First-principles data

We ran r²SCAN on Pd1 Rh1 [I4_1/amd, No. 141] (uniaxial strain ε = +3% along [001]) and found that its average Poisson strain is -1.000 %.
We ran r²SCAN on Cu3AuS2 [R32] (+3% uniaxial strain along [0001]) and found that its average Poisson strain is -0.595 %.
We ran r²SCAN on L10 TiIr (uniaxial strain ε = +0.8% along [110]) and found that its average Poisson strain is -0.290 %.
We ran r²SCAN on Hf2CoCu3Al2 [P3m1] (-1.6% uniaxial strain along [11-20]) and found that its average Poisson strain is 0.461 %.
When SiSe2 [P-3m1] (-1% uniaxial strain along [11-20]) is calculated with HSE06+D3, the average Poisson strain is 0.238 %.
When As4 Bi1 La5 [I4/mmm, No. 139] (uniaxial strain ε = -2% along [110]) is calculated with r²SCAN, the average Poisson strain is 0.268 %.
We ran r²SCAN on Br5 Cs1 Sn2 [I4/mcm, No. 140] (uniaxial strain ε = +1.5% along [110]) and found that its average Poisson strain is -0.342 %.
We ran r²SCAN on SrAg2AuGa4 [I4/mmm] (+2.4% uniaxial strain along [001]) and found that its average Poisson strain is -1.046 %.
When Mg6MnAs2 [P-62m] (-1.5% uniaxial strain along [0001]) is calculated with PBEsol, the average Poisson strain is 0.453 %.
When Au1 Cr2 Ni1 [P4/mmm, No. 123] (uniaxial strain ε = +1.2% along [110]) is calculated with PBEsol, the average Poisson strain is -0.235 %.
We ran r²SCAN on ScNiCr2O6 [R3] (-1.2% uniaxial strain along [11-20]) and found that its average Poisson strain is 0.447 %.
We ran r²SCAN on Ag1 Pt4 Sb3 Sr2 [P-4m2, No. 115] (uniaxial strain ε = -3% along [001]) and found that its average Poisson strain is 1.386 %.
When Al4 Cr1 Fe5 [P4/mmm, No. 123] (uniaxial strain ε = +2.25% along [001]) is calculated with PBEsol, the average Poisson strain is -0.707 %.
We ran r²SCAN+D3(BJ) on 6R-TaS2 [R3m, No. 160] (uniaxial strain ε = -0.8% along [1-100]) and found that its average Poisson strain is 0.161 %.
When Hf1 S1 Se5 Sn2 [P3m1, No. 156] (uniaxial strain ε = +0.75% along [1-100]) is calculated with HSE06+D3, the average Poisson strain is -0.185 %.
When B1 W2 [I4/mcm, No. 140] (uniaxial strain ε = -1.5% along [001]) is calculated with r²SCAN, the average Poisson strain is 0.492 %.
When O2 Si1 [P6_322, No. 182] (uniaxial strain ε = -0.8% along [0001]) is calculated with HSE06, the average Poisson strain is 0.321 %.
We ran r²SCAN on Cu5Zn4In [P4/mmm] (+1.6% uniaxial strain along [110]) and found that its average Poisson strain is -0.542 %.
We ran r²SCAN on Pd5 Zr3 [P4/mmm, No. 123] (uniaxial strain ε = +2.25% along [110]) and found that its average Poisson strain is -0.568 %.
When Al1 Pd6 Ta1 [P4/mmm, No. 123] (uniaxial strain ε = +2% along [001]) is calculated with r²SCAN, the average Poisson strain is -0.650 %.
When Al4 Co1 U1 [P-62m, No. 189] (uniaxial strain ε = +1% along [0001]) is calculated with PBEsol, the average Poisson strain is -0.280 %.
We ran r²SCAN on Co4 Nb5 W1 [P4/mmm, No. 123] (uniaxial strain ε = +0.75% along [001]) and found that its average Poisson strain is -0.229 %.
When YRu4Si6 [I-42m] (-3% uniaxial strain along [110]) is calculated with r²SCAN, the average Poisson strain is 0.921 %.
When As4 Se7 Sn1 [P-3m1, No. 164] (uniaxial strain ε = -1.2% along [11-20]) is calculated with r²SCAN+rVV10, the average Poisson strain is 0.403 %.
When As1 Cd6 Cs3 P5 Rb3 [P31m, No. 157] (uniaxial strain ε = -2.25% along [1-100]) is calculated with HSE06, the average Poisson strain is 0.564 %.
We ran PBEsol on Cs4CrGeBr12 [R-3m] (-1.5% uniaxial strain along [0001]) and found that its average Poisson strain is 0.372 %.
We ran r²SCAN on Ti4ZnRh [P4/nmm] (+0.75% uniaxial strain along [110]) and found that its average Poisson strain is -0.256 %.
We ran r²SCAN on Fe4 Ru1 Ti5 [P4/mmm, No. 123] (uniaxial strain ε = +0.8% along [110]) and found that its average Poisson strain is -0.223 %.
We ran r²SCAN on Au1 Cu1 Pd6 [P4/mmm, No. 123] (uniaxial strain ε = +1.2% along [001]) and found that its average Poisson strain is -0.482 %.
We ran r²SCAN on Co3 Si1 [P6_3/mmc, No. 194] (uniaxial strain ε = +3% along [0001]) and found that its average Poisson strain is -0.627 %.
When Cl6 K1 Na1 Sr2 [R3, No. 146] (uniaxial strain ε = +0.75% along [11-20]) is calculated with HSE06, the average Poisson strain is -0.285 %.
We ran r²SCAN+D3(BJ) on Mo2 S2 Se4 Ti1 [P3m1, No. 156] (uniaxial strain ε = -2% along [1-100]) and found that its average Poisson strain is 0.412 %.